Crystal  Case  Theory  Remark  Outward kinetic energy left to the SiF once it has escaped (estimated after a recoil of 7.732 eV) [eV]  Outward kinetic energy left to the SiF once it has escaped (estimated after a recoil of 8.962 eV) [eV]
Si(111), with one Cl on each top Si atom, then modified (Cl replaced by F: 0.9 per nm²)  recoil ejection of SiF from the surface, kick along the outward normal to the group SiF as a whole, which has 3 Si-Si bonds to the surface and whose Si lies 2.07 Å below the highest atom, 1.15 nm² cell at 0 K  r2SCAN molecular dynamics  not checked against measurements  0.40  1.77